Calculated properties

When Ti8Mo2Ir (C2/m) is calculated with r²SCAN, the volume is 16.1 A^3/atom.